Calculated properties

- tetragonal CuIn$_2$PS$_2$ (space group I$\bar{4}$m2): r2SCAN+rVV10, quasi-harmonic to first order α$_c$ (300 K, r²SCAN) 4.8 ×10⁻⁶ K⁻¹